{"compound": "Ba₃SrCa₄Sn₄", "space_group": "Pm", "method": "r²SCAN", "mean distance from Sn to its 9 nearest neighbours [Å]": 3.529}